Simulation summary

With r2SCANh, we obtain for Mo2O6W (P-31m, trigonal) a V/N of 10.9 Å³ per atom.